Simulation summary

Task: estimate the harmonic transition-state theory on optB88-vdW//rev-vdW-DF2 result for the reaction NH3* → NH2* + H* on Ru(0001) precovered with 0.6 cymene per nm² (1.59 nm² cell, cymene: p-cymene) (remark: the same calculation in rev-vdW-DF2 missed its lab check on clean surfaces' barriers; any barrier to entering the layer is left out).
Answer: log₁₀ of the reaction probability per gas-surface collision at 300 °C, without blocking by the layer -3.9

Task: estimate the harmonic transition-state theory on RPBE//rev-vdW-DF2 result for the reaction MoH2Cp2* → MoH2(cyclo[CCHCHCHCH])(Cp)* + H* on Mo(110) precovered with 1.1 (Cp) per nm² (in-plane cell area 1.75 nm²) (remark: may be too fast, as any rise to the separated fragments isn't counted).
Answer: log₁₀ of the reaction probability per gas-surface collision at 300 °C, without blocking by the layer 0.0